Task: estimate the r2SCAN+rVV10 result for RbTlGa2Br8 (R-3, No. 148).
Answer: electrons per atom (filled shells, Rb 4p) 6.0, band centre from the valence band top (filled shells, Rb 4p) -9.37 eV, electrons per atom (filled shells, Tl 6s) 2.0, band centre from the valence band top (filled shells, Tl 6s) -3.14 eV, electrons per atom (filled shells, Tl 6p) 0.7 and electrons per atom (filled shells, Ga 4s) 0.9

Q: What does r2SCAN+U give for CrSn(BO3)2 (P-1, No. 2)?
A: The mean electron effective mass is 0.72 electron masses.

Task: estimate the r2SCAN meta-GGA result for Sr2Pt4As2P (I-4m2, No. 119).
Answer: quadrupole coupling size (As) 33.7 MHz, highest NQR line (As) 17.5 MHz, field gradient Vzz (P) 1.60 ×10²¹ V/m² and field gradient's asymmetry (P) 0.00

Q: What does r2SCAN+rVV10 give for NaAc5S8 (I-4, No. 82)?
A: The electron mass (in the ab plane) is 0.60 m_e and the electron mass (along c) is 1.1 m_e.